Q: What does r²SCAN+rVV10 with HSE06 band edges give for the iron monosilicide (100)/Bi2OS2(001) heterojunction?
A: The valence band offset (FeSi relative to Bi2OS2) is 0.528 eV and the conduction band offset (FeSi relative to Bi2OS2) is 1.04 eV.